Sr3Ca12Al [P4/mmm] | DFT-r2SCAN | electric field gradient V_zz at Al: 1.03 ×10²¹ V/m² | EFG asymmetry parameter η at the Al site: 0.00 | magnitude of C_Q(Al): 3.64 MHz | highest ν_NQR(Al): 1.09 MHz
RbAuSeS2 [C2/c, #15] | r2SCAN+rVV10 | electric field gradient V_zz at S: 21.1 ×10²¹ V/m² | EFG asymmetry parameter η at the S site: 0.63 | magnitude of C_Q(S): 35.4 MHz | highest ν_NQR(S): 18.8 MHz
Sr3Rh4Ga4 [I-43m, #217] | DFT-r2SCAN | electric field gradient V_zz at Sr: -11.7 ×10²¹ V/m² | EFG asymmetry parameter η at the Sr site: 0.00 | magnitude of C_Q(Sr): 86.4 MHz | highest ν_NQR(Sr): 14.4 MHz | electric field gradient V_zz at Rh: -5.02 ×10²¹ V/m² | EFG asymmetry parameter η at the Rh site: 0.00
NiCu [Pmmn] | DFT-r2SCAN | electric field gradient V_zz at Ni: -2.27 ×10²¹ V/m² | EFG asymmetry parameter η at the Ni site: 0.19 | magnitude of C_Q(Ni): 8.90 MHz | highest ν_NQR(Ni): 4.48 MHz | electric field gradient V_zz at Cu: -0.41 ×10²¹ V/m² | EFG asymmetry parameter η at the Cu site: 0.16
NaTl2InCl4 [P2/m] | r2SCAN+rVV10 | electric field gradient V_zz at Na: 0.182 ×10²¹ V/m² | EFG asymmetry parameter η at the Na site: 0.53 | magnitude of C_Q(Na): 0.458 MHz | highest ν_NQR(Na): 0.239 MHz | electric field gradient V_zz at In: -1.65 ×10²¹ V/m² | EFG asymmetry parameter η at the In site: 0.62
C13H15FO2 [P-1, #2] | r2SCAN+rVV10 | electric field gradient V_zz at F: 26.9 ×10²¹ V/m² | EFG asymmetry parameter η at the F site: 0.17
RhSn [P63/mmc, #194] | DFT-r2SCAN | electric field gradient V_zz at Rh: -10.7 ×10²¹ V/m² | EFG asymmetry parameter η at the Rh site: 0.00 | electric field gradient V_zz at Sn: 6.01 ×10²¹ V/m² | EFG asymmetry parameter η at the Sn site: 0.00
NiPt2Sn4 [C2/m] | DFT-r2SCAN | electric field gradient V_zz at Ni: -3.73 ×10²¹ V/m² | EFG asymmetry parameter η at the Ni site: 0.31 | magnitude of C_Q(Ni): 14.6 MHz | highest ν_NQR(Ni): 7.42 MHz
Ba2Ni2Zn7 [P-1, #2] | DFT-r2SCAN | electric field gradient V_zz at Ba: -8.63 ×10²¹ V/m² | EFG asymmetry parameter η at the Ba site: 0.59 | magnitude of C_Q(Ba): 49.2 MHz | highest ν_NQR(Ba): 26.0 MHz | electric field gradient V_zz at Ni: -2.10 ×10²¹ V/m² | EFG asymmetry parameter η at the Ni site: 0.37
RhPd6Pt [P4/mmm, #123] | DFT-r2SCAN | electric field gradient V_zz at Rh: -0.69 ×10²¹ V/m² | EFG asymmetry parameter η at the Rh site: 0.00
Cs4ThMo4O16 [P2/c, #13] | DFT-r2SCAN | electric field gradient V_zz at Th: -25.6 ×10²¹ V/m² | EFG asymmetry parameter η at the Th site: 0.53 | magnitude of C_Q(Th): 1926 MHz | highest ν_NQR(Th): 550 MHz
MgRhZn [Imma, #74] | DFT-r2SCAN | electric field gradient V_zz at Zn: -9.92 ×10²¹ V/m² | EFG asymmetry parameter η at the Zn site: 0.83 | magnitude of C_Q(Zn): 29.3 MHz | highest ν_NQR(Zn): 7.95 MHz
LaY2ScO [P4/mmm, #123] | DFT-r2SCAN | electric field gradient V_zz at La: -11.1 ×10²¹ V/m² | EFG asymmetry parameter η at the La site: 0.18 | magnitude of C_Q(La): 55.5 MHz | highest ν_NQR(La): 11.9 MHz | electric field gradient V_zz at Y: -7.54 ×10²¹ V/m² | EFG asymmetry parameter η at the Y site: 0.03
Y2FePt4Ge3 [P-4m2, #115] | DFT-r2SCAN | electric field gradient V_zz at Y: -2.46 ×10²¹ V/m² | EFG asymmetry parameter η at the Y site: 0.94 | electric field gradient V_zz at Fe: -2.15 ×10²¹ V/m² | EFG asymmetry parameter η at the Fe site: 0.00
La2Ir3PtGe4 [P-4m2, #115] | DFT-r2SCAN | electric field gradient V_zz at La: 5.76 ×10²¹ V/m² | EFG asymmetry parameter η at the La site: 0.22 | magnitude of C_Q(La): 28.7 MHz | highest ν_NQR(La): 6.11 MHz
KGdW2O8 [C2/c] | DFT-r2SCAN | electric field gradient V_zz at K: 0.77 ×10²¹ V/m² | EFG asymmetry parameter η at the K site: 0.22 | magnitude of C_Q(K): 1.12 MHz | highest ν_NQR(K): 0.563 MHz | electric field gradient V_zz at Gd: 12.3 ×10²¹ V/m² | EFG asymmetry parameter η at the Gd site: 0.20